First-principles data

1. Cs3InSn5 [I4mm]: r2SCAN calculated band gap 0.82 eV
2. ZrCoSi3 [Cmmm]: PBE calculated band gap 0.00 eV
3. Rb3Au3Sb2 [R-3m]: HSE06 with spin-orbit coupling calculated band gap 1.56 eV
4. Na2GeTeO6 [R-3]: r2SCAN calculated band gap 1.65 eV